Computed values

Q: What does r²SCAN+U give for Fe2F5 (P-1)?
A: The maximum atomic magnetic moment μ_max is 4.05 Bohr magnetons and the magnetization is 0.00 T.

Q: What does DFT-r2SCAN give for Mg2AuF6 (P4_2/mnm)?
A: The maximum atomic magnetic moment μ_max is 0.59 Bohr magnetons, the magnetization is 0.00 T and the min(E_non-FM) − EFM is -11 meV per magnetic atom.